Computed values

formula, space group, system, theory, remark, E_form [eV]
MoPO5, "P4/n, tetragonal", "neutral P antisite on the Mo site (PMo), 28-atom cell, from the pure elements", DFT (PBEsol), -, 2.00
Y3Sc4InN8, "Pm, monoclinic", "neutral Y-site vacancy (VY) (site 3 of 3), 32-atom cell, from the pure elements", DFT (PBEsol), doubtful: it includes the strain energy of another functional's geometry, 9.28
CsKF2, "P4/mmm, tetragonal", "neutral Cs-site vacancy (VCs), 32-atom cell, from the pure elements", DFT (PBEsol), -, 5.35
Be12Pt, "I4/mmm, tetragonal", "neutral Be-site vacancy (VBe) (site 2 of 3), 52-atom cell, Pt-rich", PW91, doubtful: it includes the strain energy of another functional's geometry, 0.09
alpha-Rh2As, -, "neutral interstitial Rh (Rh_i), 24-atom cell, As-rich", DFT (PBEsol), -, 2.74
Cd2In3GaO8, "R-3m, rhombohedral", "neutral interstitial In (In_i), 28-atom cell, from the pure elements", MACE-MPA-0 (machine-learned potential), -, 2.96
Cd5Zn5S2Te8, P1, "neutral Zn interstitial, 40-atom cell, from the pure elements", PET-OMAD-S (machine-learned potential), -, 1.20
ZrSnS4, "Imma, orthorhombic", "neutral Sn antisite on the S site (SnS) (next to 2 Sn and 1 Zr), 24-atom cell, from the pure elements", MS2, doubtful: it includes the strain energy of another functional's geometry, 0.58
Ga4PAs3, I-42m, "neutral Ga-on-As antisite (site 1 of 2), 32-atom cell, from the pure elements", DFT (PBE), -, 1.79
CuIn2O4, "Fd-3m, cubic", "neutral interstitial O (O_i), 28-atom cell, from the pure elements", r2SCAN meta-GGA, doubtful: it includes the strain energy of another functional's geometry, 0.75
Si-XII, -, "neutral vacancy (VSi) (site 2 of 2), 32-atom cell, from the pure elements", GFN1-xTB (tight binding), -, 1.06
Zr3W2Si3, "P63/mcm, hexagonal", "neutral Zr antisite on the W site (ZrW), 32-atom cell, from the pure elements", revPBE, doubtful: it includes the strain energy of another functional's geometry, -0.19